Calculated properties

formula & symmetry & system & theory & remark & electron affinity [eV] & experiment \\
\hline
rutile hafnium oxide(001) & - & 8.0 Å thin film & TPSS & - & 1.7 & HfO2 (phase not stated): electron affinity 2.5 eV \\
HfTiO4 & P-421m & (100) surface, 9.3 Å film & DFT (PBE) & - & 4.5 & - \\
ordered GaTe$_{0.5}$Se$_{0.5}$ & P-3m1 & 2D sheet, 3-layer & r²SCAN+D3(BJ) & doubtful & 3.9 & - \\
zinc germanium nitride(11-20) & P3m1 & 6.4 Å thin film & DFT (PBE) & - & 5.0 & - \\
In3PAs2 & Imm2 & (100) surface, 4.3 Å film & DFT (PBE) & - & 3.5 & - \\
Bi$_{5}$SbTe$_{9}$ & - & 2D sheet & HSE06 hybrid DFT & - & 4.4 & - \\
Ag2GaAlO4 & P-3m1 & (11-20) surface, 7.4 Å film & DFT (PBE) & - & 4.3 & - \\
cubic germanium telluride(100) & Fm-3m & 12.0 Å thin film & PBEsol+SOC & doubtful: the cells may differ in a second way, such as a distortion that only some of them made, so their differences needn't come from the stated change & 3.8 & GeTe (R3m): electron affinity 4.2 eV (2e+20 carriers per cm³, from Al-Al2O3-GeTe junction, tunnelling) \\
ordered GeS$_{0.75}$Se$_{1.25}$(100) & C2 & 5.1 Å thin film & HSE06@PBE & - & 4.3 & - \\
LaNO4 & I41/amd & (110) surface, 5.0 Å film & PBE0@PBE & - & 2.2 & - \\
Zn$_{2}$Na$_{2}$S$_{3}$(010) & P2$_{1}$/c & 7.1 Å thin film & HSE06@PBE & - & 2.1 & - \\
germanium dioxide & - & thin (001)-oriented layer, ~9 Å thick, outermost O replaced by Se & HSE06 hybrid DFT & - & 4.7 & - \\
HfLi$_{2}$N$_{2}$(10-11) & P-3m1 & 7.5 Å thin film & DFT (PBE) & - & 2.3 & - \\
ordered Sn$_{0.5}$Ge$_{0.5}$Te(010) & Cm & 4.3 Å thin film & HSE06@PBE & - & 3.6 & - \\
NbScSi$_{2}$(100) & Pmn2$_{1}$ & 3.7 Å thin film & DFT (PBEsol) & - & 4.1 & - \\
CuPt-ordered In$_{0.5}$Ga$_{0.5}$As(11-20) & - & 6.2 Å thin film & DFT (PBE) & - & 4.5 & - \\
BiSbSeTe$_{2}$ & R3m & 2D sheet, 2-layer & PBE+D3(BJ) & doubtful & 4.4 & - \\
germanium-III(001) & - & 5.3 Å thick hydrogen-passivated film & HSE06@PBE & - & 3.0 & - \\
BiSb$_{3}$Se$_{2}$Te$_{4}$ & Pm & 2D sheet, 1 ML & PBE+D3 & doubtful & 3.2 & - \\
tetragonal sodium borohydride(001) & P4$_{2}$/nmc & 11.6 Å thin film & DFT (PBEsol) & - & 1.0 & - \\
CsCNS(100) & Pnma & 12.3 Å thin film & HSE06@PBE & - & 1.1 & - \\
ordered Cd$_{0.5}$Zn$_{0.5}$O(11-20) & P3m1 & 8.4 Å thin film & DFT (PBEsol) & - & 5.0 & - \\
BiSb$_{3}$Te$_{6}$ & - & 2D sheet & HSE06@PBE & - & 4.0 & - \\
Cd$_{5}$SSe$_{2}$Te$_{2}$(11-20) & R3m & 4.5 Å thin film & DFT (PBE) & - & 3.7 & - \\
ordered Sc$_{0.5}$In$_{0.5}$N(10-10) & R-3m & 3.8 Å thin film & r²SCAN+D3(BJ) & - & 3.8 & - \\
ordered W$_{0.5}$Mo$_{0.5}$S$_{2}$ & - & 2D sheet & DFT (PBE) & - & 4.0 & - \\
RbFeMo2O8 & P-3m1 & (10-10) surface, 14.6 Å film & PBEsol+U & doubtful & 4.2 & - \\
bismuth telluride & R-3m & 2D sheet, 3-layer & HSE06 hybrid DFT & - & 4.4 & Bi2Te3 (R-3m): electron affinity 5.2 eV \\
ordered Ga$_{0.8}$Al$_{0.2}$As(11-20) & R3m & 8.1 Å thin film & optB88-vdW & - & 3.9 & - \\
ordered Ge$_{0.5}$Si$_{0.5}$O$_{2}$(110) & I4$_{1}$md & 8.6 Å thin film & RPBE & - & 5.8 & - \\
InAlO$_{3}$(10-10) & P6$_{3}$/mmc & 8.5 Å thin film & DFT (PBE) & - & 4.4 & - \\
GeBiSbTe4 & R3m & two-dimensional crystal, 2L & r²SCAN+rVV10 & doubtful & 4.1 & - \\